DFT results

Crystal	Symmetry	Functional	Net magnetic moment [μB per atom]
ZnOHBr	P212121	r2SCAN+rVV10	0.00